Computed values

PBEsol predicts that a neutral Mo monovacancy (site 7 of 8) in Ta₃WMo₈ in No. 1 (24-atom host supercell) has a D(E) averaged from about 0.4 eV below to about 0.4 eV above EF of 0.665 states/eV per atom. MN15-L predicts that MoVPtWSe₈ in No. 3 has a D(E) averaged from about 0.4 eV below to about 0.4 eV above EF of 0.403 states/eV per atom. optB88-vdW gives Si replacing As in MgPd₇As₂Te₂ in No. 139 (sublattice concentration 1/4) a D(E) averaged from about 0.4 eV below to about 0.4 eV above EF of 0.417 states/eV per atom. PBEsol predicts that Ca replacing Hf (14-fold site) in Hf₃AlN in No. 63 (16.7% Ca-doped) has a D(E) averaged from about 0.4 eV below to about 0.4 eV above EF of 0.552 states/eV per atom. PBEsol gives La₅PdCu₂ in No. 69 a D(E) averaged from about 0.4 eV below to about 0.4 eV above EF of 1.256 states/eV per atom. rVV10 predicts that O replacing N (3-fold site) in W₂N₃ in No. 194 (sublattice concentration 1/24) has a D(E) averaged from about 0.4 eV below to about 0.4 eV above EF of 0.380 states/eV per atom. HSE06 predicts that a neutral vanadium monovacancy (site 2 of 2) in Ta₃NbV₂C₆ in No. 99 (48-atom host supercell) has a D(E) averaged from about 0.4 eV below to about 0.4 eV above EF of 0.292 states/eV per atom. mBEEF predicts that Co replacing Ni in SrCuNiP₂ in No. 119 (sublattice concentration 1/5) has a D(E) averaged from about 0.4 eV below to about 0.4 eV above EF of 0.375 states/eV per atom. HISS gives WAl₅ in No. 182 a D(E) averaged from about 0.4 eV below to about 0.4 eV above EF of 0.149 states/eV per atom. r2SCAN+D3(BJ) gives Te replacing S in CaAg₂GaS₄ in No. 121 (sublattice concentration 1/16) a D(E) averaged from about 0.4 eV below to about 0.4 eV above EF of 0.218 states/eV per atom. HSE12s gives In replacing Al (site 1 of 3) in TiAl₅ in No. 12 (sublattice concentration 1/30) a D(E) averaged from about 0.4 eV below to about 0.4 eV above EF of 0.484 states/eV per atom. r2SCAN predicts that a neutral Mg monovacancy (next to 10 Mg and 2 Ni) in Mg₅Ni in No. 189 (36-atom host supercell) has a D(E) averaged from about 0.4 eV below to about 0.4 eV above EF of 0.447 states/eV per atom. PBEsol predicts that Mg₂Ge in No. 129 has a D(E) averaged from about 0.4 eV below to about 0.4 eV above EF of 0.285 states/eV per atom. HISS predicts that Ga replacing Co (6-fold site) in Zr₄Co₇Ge₆ in No. 229 (sublattice concentration 1/14) has a D(E) averaged from about 0.4 eV below to about 0.4 eV above EF of 0.544 states/eV per atom. r2SCAN gives Zr₅SnGe₂ in No. 69 a D(E) averaged from about 0.4 eV below to about 0.4 eV above EF of 0.904 states/eV per atom. OFR2 predicts that Br replacing C in rock-salt NbC in No. 225 (sublattice concentration 1/16) has a D(E) averaged from about 0.4 eV below to about 0.4 eV above EF of 0.328 states/eV per atom.